InGaZnO4 in a low-density amorphous state at 5.24 g/cm³, O vacancy (charge +1; the missing O was bonded to 2 In and 1 Zn; nearest metals In at 2.0 Å, In at 2.0 Å, Zn at 2.2 Å, Zn at 3.1 Å and Ga at 3.1 Å)
functional: LAK on r²SCAN geometries
remark: not checked against measurements; a learned potential made the glass; this form is never the stable one in HSE06
second-moment width √M2 of the full In, Ga and H ESR hyperfine envelope: 335.2 mT
standard deviation of the full EPR spectrum due to In, Ga and H hyperfine splittings excluding the largest-contributing nucleus: 92.3 mT
spin delocalization (participation ratio, fraction of the ~170-atom cell): 0.051

wurtzite AlN co-doped with Li (2.08% of cation sites) and Hf (4.17% of cation sites), σ = 0, single SQS configuration, Al45Hf2LiN48
functional: r²SCAN+rVV10
remark: this method missed its lab check
high-frequency relative permittivity ε∞ perpendicular to c: 4.34
ε∞ (E ∥ c): 4.55

Si(100)-(2×1), with one OH and one H on each dimer, and every OH on the same side of the row, reaction O-H* + O-Si(SiCl3)Cl2* → (O)2Si(SiCl3)Cl* + HCl (later ligand exchange; following O-H* + Si2Cl6 → O-Si(SiCl3)Cl2* + HCl; the grafted Si is bonded to one O of the surface; SiCl3 = trichlorosilyl), 1.18 nm² cell
functional: r²SCAN+rVV10
remark: may be largely strain
d_Si-O (new bond, final state): 1.63 Å

wurtzite ZnO (P63mc), La on Zn's site, charge +1, no free-carrier scattering, averaged over directions
functional: PBEsol (partly with r²SCAN force constants) + T-matrix and Boltzmann transport
remark: the same calculation in r2SCAN missed its lab check on dopants that give free carriers; the defect's scattering is probably a little low
number density of defects degrading the 300 K lattice thermal conductivity by 10%: 5.3e+18 cm^-3
number density of defects degrading the 300 K lattice thermal conductivity by 50%: 1.3e+20 cm^-3

breakup of the free TaO(NH2)⁻ ion into separated TaO and NH2⁻ fragments
functional: ωB97M-V//ωB97X-D3(BJ)
remark: not checked against measurements
dissociation energy (T = 0 K): 4.37 eV

Ge (Fd-3m), intrinsic stacking fault on (111), under 2% tensile biaxial strain in the plane, repeated every 46 Å
functional: HSE06 on r²SCAN geometries
remark: not checked against measurements; the cell has little or no gap; a shift away from the gap comes only from the repetition
calculated decrease in band gap: 0.129 eV
valence-band offset relative to the perfect crystal (positive when the edge is higher): -0.006 eV
conduction band offset relative to the perfect crystal (positive upward): -0.135 eV

cyclo[CH2CH2CH2CH2CH2CH2] ring on Si-terminated WSi2(112) (tetragonal phase)
functional: rev-vdW-DF2
remark: this method missed its lab check on binding energies
Gibbs adsorption energy within the harmonic approximation at 200 °C and 10 Pa: 0.65 eV
Gibbs adsorption energy within the harmonic approximation at 300 °C and 10 Pa: 0.87 eV
Gibbs adsorption energy within the harmonic approximation at 400 °C and 10 Pa: 1.09 eV

gaseous formic acid (HCOOH), O atom (bonded to C), isolated molecule
functional: r²SCAN ΔSCF on r²SCAN+rVV10 geometries
binding energy Eb of the oxygen 1s level with respect to the vacuum level on a scale anchored to one measured peak: 538.88 eV
ΔBE(O 1s) vs. gas-phase H2O (reference O bonded to 2 H): -1.02 eV
O 1s initial-state shift vs. O bound to 2 H in H2O(g): 0.11 eV
O 1s BE shift due to final-state effects, referenced to O with 2 bonded H neighbors in H2O vapor: -1.13 eV

diffusion of the Si self-interstitial along the (113) twin boundary in C54 TiSi2, axes ordered a < b < c
functional: r2SCAN meta-GGA
remark: not checked against measurements; may depend on the cell's width
segregation energy relative to the same defect in bulk TiSi2 (negative = favourable): -1.97 eV

amorphous In-Ga-Zn oxide (In:Ga:Zn = 4:2:3), O atom (bonded to 2 In, 1 Ga and 1 Zn at 1.90 to 2.31 Å), defect-free, quenched sample 5
functional: LAK on r²SCAN geometries
remark: such values missed their lab check; a learned potential made the glass
¹⁷O quadrupolar coupling constant C_Q: 1.63 MHz

gaseous Rh(iPr-amd)(CO)2, name: dicarbonyl(N,N'-diisopropylacetamidinato)rhodium
functional: ωB97M-V//ωB97X-D3(BJ)
excess-electron orbital RMS radius (optimised anion): 2.1 Å

Al0.67Sc0.33N:Mg,O (layered hexagonal, planarity enforced, Mg = 8.33% of cations, O = 8.33% of anions), σ = 0, single SQS configuration, Al28Sc16Mg4N44O4
functional: r2SCAN meta-GGA
remark: not checked against measurements
a lattice parameter: 3.446 Å
lattice parameter c: 4.315 Å

electron-impact dissociative attachment of NiBr2 gas forming NiBr and Br⁻
functional: CCSD(T)//ωB97X-D3(BJ)
remark: not checked against measurements
thermodynamic threshold (T = 0 K): -0.07 eV

amorphous In-Zn-O with In:Zn = 1:1, Zn atom (bonded to 4 O at 1.87 to 2.09 Å), no defects, quench #4
functional: r²SCAN with semicore states
remark: such values missed their lab check; a learned potential made the glass
⁶⁷Zn C_Q: 29.4 MHz

the gas-phase reaction Zr(N(CH3)2)4 → Zr(N(CH3)2)3(CH3N) + CH3
functional: RPBE//PBE0-D3(BJ)
remark: not checked against measurements
reaction enthalpy at 298 K: 280.3 kJ/mol

MoF(OH)⁺ + F + 2e⁻ channel in electron ionization of gaseous MoF2(OH)
functional: PBE0-D3(BJ)//ωB97X-D3(BJ)
remark: not checked against measurements
thermodynamic threshold (T = 0 K): 13.29 eV

rutile TiO2, W-for-Ti substitution (W_Ti)
functional: DD-RSH-CAM
0–0 transition energy for hole capture starting from charge state +1: 3.21 eV
dFC (hole capture, initial charge state +1): 1.16 eV
mean phonon energy ħω for hole capture at q = +1: 82 meV
lower bound on the electron–phonon coupling strength (Huang–Rhys S) for hole capture at defect charge +1: 14.1
classical activation energy for non-radiative capture of a hole by the defect with charge +1: 0.90 eV
PL band maximum ħω_max for radiative capture of a VBM hole in charge state +1: 2.04 eV

hydroxylated bixbyite In2O3(111) (3.4 bridging OH nm⁻²), reaction O-InMe2* + H2O → O-InMe(OH)* + CH4 (co-reactant's ligand exchange; following O-H* + InMe3 → O-InMe2* + CH4; the grafted In is bonded to one O and one OH of the surface), 1.78 nm² slab cell
functional: r²SCAN+rVV10
d_In-O (new bond, final state): 2.07 Å

reaction Ru(EtCp)2(g) + 3/2 SiH3Cl(g) → RuSi(s) + 2 cyclo[C(CHCH3)CHCHCHCH](g) + 1/2 SiHCl3(g) + 3 H2(g)
functional: r²SCAN+rVV10//rev-vdW-DF2
remark: this method missed its lab check, putting depositions too far uphill
ΔEel for the reaction: 1.25 eV
reaction free energy at 200 °C with each gas at 1 bar: -1.15 eV
reaction free energy at 300 °C with each gas at 1 bar: -1.58 eV
reaction free energy at 400 °C with each gas at 1 bar: -2.00 eV

the aqueous cleavage of the Si-N bond of SiF3-N(SiH3)2 (a cluster model of silicon nitride) by HF with acetic acid, 3 further explicit waters, etchant at 1 mol/L, its parts already together, associative path
functional: LC-ωPBE-D3(BJ)/SMD//B3LYP-D4
remark: this method missed its lab check; ωB97M-V's Si-N barriers are far below those from measured etch rates
Δ‡G at 25 °C (greatest increase from the reactants or any preceding local minimum, counting those off the path): 35.6 kJ/mol
log₁₀(k_TST/s⁻¹) per bond (25 °C, [preassociated etchant] = 1 M): 6.6

a-Si:H (10% H, H12Si108 cell), reaction Si-Si + H2O → Si-OH + H-Si of one molecule with one Si-Si bond, at one representative 2.35 Å bond, attacked Si coordinated to 4 Si, leaving Si coordinated to 4 Si at 98°, 100° and 102° to that bond
functional: transition-state theory on r²SCAN+rVV10
remark: not checked against measurements; a learned potential made the glass; other bonds change too; some cells of the glass have a lower form; may be several orders of magnitude too high; the highest of 3 saddles; no tunnelling or back reaction
lg r at 25 °C (reaction frequency r per bond in s⁻¹, gas uptake equilibrated at 1 bar): -26.9

complex formed by MoCl5 and SiH3OSiOSiH3 before they react in the gas phase to yield Mo(SiCl(OSiH3)2)Cl4, doublet; second reactant: a molecular model of a twofold Si, which is a silylene; surface modeled: silica
functional: r²SCAN-D4//ωB97X-D3(BJ)
remark: not checked against measurements
H − H(separated reactants) at 298 K: -62.7 kJ/mol

Ru (P63/mmc), Al–Al solute pair (both atoms on Ru lattice sites), supercell of 96 sites, pair distance 3.77 Å, ideal sites 3.79 Å apart, 4 shared host neighbours
functional: RPBE on rescaled r²SCAN geometries
remark: the same calculation in r2SCAN missed its lab check on indium's pairs in Cu and Ag; the interaction reaches far, so further shells and periodic images may matter
pair binding energy (positive when binding is favorable): -0.008 eV

slab model of the orthorhombic Pca21 HfO2 (101) surface (free-standing, 8 cation layers), spontaneous polarization along c, positive termination gains 1 F⁻ and negative termination gains 1 H⁺, both per 36 Å²
functional: HSE06 on r²SCAN+rVV10 geometries
remark: this method missed its lab check; sensitive to the arrangement of H; the k-mesh can miss a band edge
ionisation energy from the bulk band edge (polarisation's positive face): 7.80 eV
ionization energy from the bulk VBM at the negative polar surface: 6.81 eV